Simulation summary

Within r2SCAN+rVV10, Tl₃Ac₂ScSe₆ (space group C2/m) is found to have a volume of 31 Å³ per atom.